rhombohedral Cr2S3, (0001) facet, outermost layer a half layer of Cr, subsurface 3 S, from the bulk band edges; r2SCAN; conduction band minimum below the vacuum level 4.28 eV
rhombohedral Ca3NiMnO6 [R-3c], (02-21) facet, outermost layer O (out of CaNiO2), subsurface O and Ca, from the bulk band edges; r²SCAN+U; conduction band minimum below the vacuum level 2.52 eV
cubic antiperovskite Sr3BiN, (110) facet, outermost layer a half layer of Sr, subsurface SrBiN, from the bulk band edges; r²SCAN+rVV10 (remark: The ionisation energy lies outside the usual range, so it may be wrong); conduction band minimum below the vacuum level 1.15 eV
Sr4SnO6 [R-3c], (02-21) surface, ending in O (out of Sr2O2) over O and Sr, from the bulk band edges; HSE06; conduction band minimum below the vacuum level 1.31 eV
SrBiS2F [P4/nmm], (100) surface, ending in SrBiS2F over SrBiS2F, from the bulk band edges; r²SCAN+rVV10; conduction band minimum below the vacuum level 3.91 eV
natrotantite (Na2Ta4O11), (01-12) facet, outermost layer Na0.5O (out of NaO), subsurface TaO, from the bulk band edges; r2SCAN; conduction band minimum below the vacuum level 3.26 eV
monoclinic Sr2Cu2HfS5 [C2/m], (10-1) facet, outermost layer Cu, subsurface S, from the bulk band edges; HSE06; conduction band minimum below the vacuum level 4.13 eV
trigonal SrCu2GeS4 [P3_221], (01-12) facet, outermost layer S, subsurface CuS, from the bulk band edges; r2SCAN; conduction band minimum below the vacuum level 3.66 eV
galena (PbS) [Fm-3m], (210) surface, ending in PbS over PbS, from the bulk band edges; r²SCAN+rVV10; conduction band minimum below the vacuum level 3.80 eV [measured: PbS (Fm-3m): electron affinity 4.6 eV (300 K)]
SrCo4O8 [C2/m], (001) surface, ending in half a plane of Sr over 4 O, from the bulk band edges; r²SCAN+U; conduction band minimum below the vacuum level 1.68 eV
orthorhombic CaMgSi [Pnma], (100) facet, outermost layer Ca, subsurface Mg, from the bulk band edges; HSE06; conduction band minimum below the vacuum level 1.80 eV
SnS [Cmcm], (001) surface, ending in SnS over SnS, from the bulk band edges; HSE06; conduction band minimum below the vacuum level 3.86 eV [measured: SnS (Pnma): electron affinity 3.65 eV (single crystal, 300 K, XPS and IPES)]
NdPS [Pnma], (101) surface, ending in Nd over Nd and S, from the bulk band edges; r2SCAN (remark: 4f levels left out); conduction band minimum below the vacuum level 3.46 eV
orthorhombic Cs2TeO4 [Pnma], (101) facet, outermost layer 2 O, subsurface Cs, from the bulk band edges; r2SCAN; conduction band minimum below the vacuum level 2.62 eV
Cu2ZnSiTeS3 [Cm], (11-1) surface, ending in half a plane of Zn over S, from the bulk band edges; HSE06; conduction band minimum below the vacuum level 3.77 eV
monoclinic Sn3WO6 [C2/c], (100) facet, outermost layer 0.5 Sn (out of Sn2O), subsurface a half layer of O, a half layer of O, O, Sn1.5O (out of Sn2O) and SnW, from the bulk band edges; HSE06; conduction band minimum below the vacuum level 3.12 eV
C12H16CaK2N12O16 [C2/m], (110) surface, ending in 2 H over 2 O, from the bulk band edges; r²SCAN+rVV10; conduction band minimum below the vacuum level 1.70 eV
Ca4Mg[B4O6(OH)6](CO3)2 [C2/m], (110) surface, ending in O over H, from the bulk band edges; HSE06; conduction band minimum below the vacuum level 0.23 eV
orthorhombic CuRuF7 [Imma], (101) facet, outermost layer F, subsurface Cu, from the bulk band edges; HSE06; conduction band minimum below the vacuum level 7.73 eV
cubic MnV4Se8 [F-43m], (111) facet, outermost layer Mn, subsurface Se, from the bulk band edges; r2SCAN; conduction band minimum below the vacuum level 5.54 eV
orthorhombic SrSn2Se3 [Immm], (001) facet, outermost layer a half layer of SrSe, subsurface SnSe, from the bulk band edges; r²SCAN+rVV10; conduction band minimum below the vacuum level 2.22 eV
triclinic C4H12CaO10 [P-1], (001) facet, outermost layer a half layer of O, subsurface 2 H, from the bulk band edges; HSE06; conduction band minimum below the vacuum level 1.90 eV
tetragonal MgSnSb2 [I-42d], (101) facet, outermost layer a half layer of Sb, subsurface Mg, Sb and Sn, from the bulk band edges; HSE06; conduction band minimum below the vacuum level 3.60 eV
tetragonal Be5Te3Se2 [I-4m2], (1110) facet, outermost layer Be5Te3Se2, subsurface Be5Te3Se2, from the bulk band edges; r2SCAN; conduction band minimum below the vacuum level 3.17 eV
orthorhombic Ba3BAsS7 [Pnma], (102) facet, outermost layer 2 S, subsurface Ba2S2, from the bulk band edges; HSE06; conduction band minimum below the vacuum level 2.95 eV
Ge2SeS [P21/m], (101) surface, ending in Ge over Ge, from the bulk band edges; r²SCAN+rVV10; conduction band minimum below the vacuum level 3.84 eV
cubic Mg4P6N12Se [I-43m], (211) facet, outermost layer a half layer of N, subsurface N, from the bulk band edges; r2SCAN; conduction band minimum below the vacuum level 1.07 eV
monoclinic Sr2RhF8 [C2/m], (010) facet, outermost layer 2 F, subsurface Sr2RhF4, from the bulk band edges; r2SCAN; conduction band minimum below the vacuum level 6.68 eV
Sr3SnS4 [I4/mmm], (001) surface, ending in Sr2S2 over SrSnS2, from the bulk band edges; HSE06; conduction band minimum below the vacuum level 1.75 eV
orthorhombic Co2(TeO3)F2 [Pnma], (011) facet, outermost layer O, subsurface Te, from the bulk band edges; r²SCAN+U; conduction band minimum below the vacuum level 2.59 eV
NH4AsO2 [P21/c], (10-1) surface, ending in HAs over HO2, from the bulk band edges; HSE06; conduction band minimum below the vacuum level 0.85 eV
tetragonal BaAgSF [P4/nmm], (102) facet, outermost layer AgF, subsurface BaS, from the bulk band edges; r2SCAN; conduction band minimum below the vacuum level 2.37 eV